Experimentally, ZnAl2Se4 (I-4) has a bulk modulus of 43.7 GPa (defect chalcopyrite, second-order Birch-Murnaghan fit, high-pressure X-ray diffraction). Within r²SCAN+rVV10, ZnAl2Se4 [I-4] is found to have a bulk modulus B_0 of 47 GPa.